Simulation summary

r²SCAN predicts that Al₂Ru₃B₂ [Cmmm, no. 65] (r²SCAN meta-GGA geometry, axes labelled b, a, c from longest to shortest) has a resistivity–mean free path product for transport along a, constant-λ approximation of 13.3 ×10⁻¹⁶ Ω m², a b-axis ρ₀λ figure of merit in the constant-mean-free-path approximation of 21.7 ×10⁻¹⁶ Ω m², a ρλ along the c axis at constant λ of 11.8 ×10⁻¹⁶ Ω m² and a resistivity scaling figure of merit ρλ (constant-λ approximation, from orientation-averaged σ) of 14.6 ×10⁻¹⁶ Ω m².
HSE06 gives Ir₇Sc₄Si₆ [Im-3m, no. 229] (geometry optimized at the r²SCAN level) a ρλ at constant λ of 25.4 ×10⁻¹⁶ Ω m².
PBEsol predicts that rock-salt ScSe [Fm-3m, no. 225] (geometry optimized at the r²SCAN level) (remark: the lattice has imaginary phonons at 295 K in one or more functionals) has a ρλ at constant λ of 9.55 ×10⁻¹⁶ Ω m².
PBEsol predicts that Rh₄Ba₃Ge₁₆ [I4/mmm, no. 139] (geometry optimized at the r²SCAN level) has a resistivity–mean free path product for transport along a, constant-λ approximation of 18.6 ×10⁻¹⁶ Ω m², a ρλ along the c axis at constant λ of 34.2 ×10⁻¹⁶ Ω m² and a resistivity scaling figure of merit ρλ (constant-λ approximation, from orientation-averaged σ) of 22.0 ×10⁻¹⁶ Ω m².